First-principles data

Ru in place of Si at the coincidence-lattice heterointerface of C54 TiSi2(001) and body-centred cubic Ta(110), most stable site, one solute atom per 1.18 nm², matched at 6:15 surface cells, rotated by 10.7°, Ta strained by 1.6% and 0.2%, with a the shortest axis and c the longest by r²SCAN (remark: an idealized interface, with no sites tried inside the Ta) -> shortest Ru-Si distance from the solute 2.41 Å, shortest Ru-Ta distance from the solute 2.75 Å, shortest Ru-Ti distance from the solute 2.77 Å, Bader charge of the Ru solute -1.02 e, Voronoi volume of the Ru solute 14.9 Å³
Ru_Si substitutional defect at the (112) symmetric [1-10]-tilt grain boundary in C11b WSi2, most stable site, one solute atom per 0.82 nm² by r²SCAN -> shortest Ru-Si distance from the solute 2.31 Å, shortest Ru-W distance from the solute 2.62 Å, Bader charge of the Ru solute -0.58 e, Hirshfeld magnetic moment of the Ru solute 0.00 μB, Voronoi volume of the Ru solute 15.5 Å³